First-principles data

r2SCAN meta-GGA predicts that polar orthorhombic (Pca21) HfO2 with Ca on 3.12% of the cation sites and Nb on 6.25% of the cation sites (stress-free, one quasi-random Hf29Nb2CaO64 cell) (remark: not checked against measurements) has a computed band gap (counting any defect levels) of 3.51 eV. HSE06 on r2SCAN+rVV10 geometries predicts that wurtzite GaN with Mg on 25% of the cation sites and Sn on 25% of the cation sites (stress-free, one quasi-random Ga24Mg12Sn12N48 cell, uniform polarization reversal through the layered hexagonal structure) has a computed band gap (at the transition state) of 1.40 eV.